Simulation summary

Q: What does HSE06 give for a Zr dopant on an Al site complexed with a Hf dopant on an Al site in wurtzite AlN [P6₃mc] (charge 0, spin 1, about Cs symmetry, nucleus: Al with 4 N at 1.85 to 1.89 Å, 3.23 Å from the atom with the most spin, mean of 2 alike) (remark: the ground state is unsure)?
A: The quadrupole coupling eQVzz/h of ²⁷Al is 2.50 MHz, the field-gradient asymmetry η is 0.82, the net spin on the atom (in its Voronoi cell) is 0.009 electrons, the net s spin on the atom (in its PAW sphere) is 0.003 electrons, the net p spin on the atom (in its PAW sphere) is 0.003 electrons and the net d spin on the atom (in its PAW sphere) is 0.001 electrons.

Task: estimate the r2SCAN on HSE06 geometries result for Na on Al's site in α-Al2O3 [R-3c] (charge +1, spin 3/2, about C3 symmetry, nucleus: Al with 6 O at 1.83 to 2.00 Å, 1.86 Å from the atom with the most spin, mean of 3 alike) (remark: the ground state is unsure; the sign means little, as η is near 1).
Answer: quadrupole coupling eQVzz/h of ²⁷Al -2.01 MHz